Formula	System	Method	Remark	Result
fluorinated α-Al2O3(0001), with 15.3 bridging F per nm², after adsorbing 5.8 HF per nm²	reaction HF(g) → HF(surface, split or whole), 1.37 nm² cell	rev-vdW-DF2//r2SCAN+rVV10	not checked against measurements; a rebuilt layer, which a real surface needn't reach	mean differential reaction energy over the range from zero to this coverage -0.64 eV; coverage-averaged reaction energy, 4.4 nm⁻² → this coverage -0.77 eV
S-covered Al(110) at a coverage of 1.1 S atoms/nm², starting from the clean surface	reaction H2S(g) → S(surface) + H2(g), 0.90 nm² cell	rev-vdW-DF2//r2SCAN+rVV10	r2SCAN+rVV10 missed its lab check	mean differential reaction energy over the range from zero to this coverage -1.68 eV